r2SCAN+D4 run on Ta2NbS6 (C2/m) (remark: the magnetic order is undecided) finished: largest site-resolved magnetic moment = 0.19 Bohr magnetons, Js = 0.00 T, modulus of the electron spin polarization P(EF) = 0.00 %, energy of the lowest non-ferromagnetic order relative to the ferromagnetic state = -1 meV per magnetic atom
evGW0 from r2SCAN run on BaSrO2 (R-3m) finished: evGW0 direct band gap = 4.87 eV
r2SCAN meta-GGA run on Lu3Ni8Al(10-12) (P63/mmc), no spin finished: surface energy = 1.96 J/m²
r2SCAN+rVV10 run on CaCd2Te3 (Cc) finished: magnetic moment = 0.00 Bohr magnetons per atom